{"compound": "hexagonal layered ZnO with the atomic layers fixed flat", "system": "fully relaxed cell", "method": "r2SCAN", "remark": "not checked against measurements", "total energy difference with respect to the wurtzite phase [meV per formula unit]": 118.8}
{"compound": "cubic zinc-blende AlN with 25% of the cations substituted by Sc", "system": "σ = 0, single SQS configuration, Al36Sc12N48", "method": "PBEsol", "remark": "not checked against measurements", "total energy difference with respect to the wurtzite phase [meV per formula unit]": 103.2}
{"compound": "(Be, Si) co-doped layered hexagonal AlN with 12.5% Be and 12.5% Si on the cation sites, layers held flat", "system": "σ = 0, single SQS configuration, Al36Be6Si6N48", "method": "HSE06 on r²SCAN+rVV10 geometries", "remark": "not checked against measurements", "total energy difference with respect to the wurtzite phase [meV per formula unit]": 266.4}
{"compound": "cubic (zinc blende) Al0.83Sc0.17N with compensating V_cation and V_N at 2.08% and 2.08% of their respective sublattices", "system": "σ = 0, single SQS configuration, Al39Sc8N47", "method": "LDA", "remark": "not checked against measurements", "total energy difference with respect to the wurtzite phase [meV per formula unit]": 87.0}
{"compound": "rock salt AlN with Mg on 16.7% of the cation sites and Hf on 16.7% of the cation sites", "system": "stress-free, one quasi-random Al32Mg8Hf8N48 cell", "method": "r2SCAN", "remark": "the same calculation in r2SCAN+rVV10 missed its lab check", "total energy difference with respect to the wurtzite phase [meV per formula unit]": 161.0}
{"compound": "rock salt Al0.67Sc0.33N with Gd on 4.17% of the cation sites", "system": "stress-free, one quasi-random Al30Sc16Gd2N48 cell", "method": "r²SCAN+rVV10", "remark": "this method missed its lab check", "total energy difference with respect to the wurtzite phase [meV per formula unit]": 155.1}
{"compound": "Zn-Hf codoped zincblende GaN with 16.7% and 16.7% of the cations replaced, respectively", "system": "σ = 0, single SQS configuration, Ga32Zn8Hf8N48", "method": "HSE06 on r²SCAN+rVV10 geometries", "remark": "not checked against measurements", "total energy difference with respect to the wurtzite phase [meV per formula unit]": 17.0}
{"compound": "La-substituted AlN in the rocksalt structure (La cation-site fraction 4.17%)", "system": "σ = 0, single SQS configuration, Al46La2N48", "method": "r2SCAN", "remark": "the same calculation in r2SCAN+rVV10 missed its lab check", "total energy difference with respect to the wurtzite phase [meV per formula unit]": 469.9}
{"compound": "Zn-Si codoped zincblende Al0.75Sc0.25N with 2.08% and 2.08% of the cations replaced, respectively", "system": "σ = 0, single SQS configuration, Al34Sc12SiZnN48", "method": "LDA", "remark": "not checked against measurements", "total energy difference with respect to the wurtzite phase [meV per formula unit]": 94.1}
{"compound": "zinc blende Al0.75Sc0.25N with Ge on 12.5% of the cation sites and compensating vacancies on 4.17% of the cation sites", "system": "stress-free, one quasi-random Al28Sc12Ge6N48 cell", "method": "r²SCAN+rVV10", "remark": "not checked against measurements", "total energy difference with respect to the wurtzite phase [meV per formula unit]": 92.0}
{"compound": "Al0.75Sc0.25N:Mg (rock salt, 6.25 cation% Mg, 2.08% of N sites vacant for charge compensation)", "system": "σ = 0, single SQS configuration, Al33Sc12Mg3N47", "method": "LDA", "remark": "the same calculation in r2SCAN+rVV10 missed its lab check", "total energy difference with respect to the wurtzite phase [meV per formula unit]": 10.0}
{"compound": "cubic zinc-blende ZnO with 25% of the cations substituted by Be", "system": "σ = 0, single SQS configuration, Zn36Be12O48", "method": "r2SCAN", "remark": "not checked against measurements", "total energy difference with respect to the wurtzite phase [meV per formula unit]": 13.3}
{"compound": "sphalerite-type GaN with Ti occupying 18.8% of the cation sublattice and compensating vacancies occupying 6.25% of it", "system": "σ = 0, single SQS configuration, Ga36Ti9N48", "method": "LDA", "remark": "not checked against measurements", "total energy difference with respect to the wurtzite phase [meV per formula unit]": 27.0}
{"compound": "zinc blende AlN with Zn on 12.5% of the cation sites and compensating vacancies on 4.17% of the N sites", "system": "stress-free, one quasi-random Al42Zn6N46 cell", "method": "r2SCAN", "remark": "not checked against measurements", "total energy difference with respect to the wurtzite phase [meV per formula unit]": 72.0}
{"compound": "cubic zinc-blende Al0.67Sc0.33N with 2.08% of the cations substituted by Y", "system": "σ = 0, single SQS configuration, Al31Sc16YN48", "method": "r2SCAN", "remark": "not checked against measurements", "total energy difference with respect to the wurtzite phase [meV per formula unit]": 109.9}
{"compound": "zinc blende GaN with B on 16.7% of the cation sites", "system": "stress-free, one quasi-random Ga40B8N48 cell", "method": "r2SCAN", "remark": "not checked against measurements", "total energy difference with respect to the wurtzite phase [meV per formula unit]": 12.6}